Crystal & Symmetry & Theory & Bulk modulus [GPa] \\
\hline
SrB$_{2}$O$_{4}$ & Pbcn, No. 60 & r2SCAN meta-GGA & 76 \\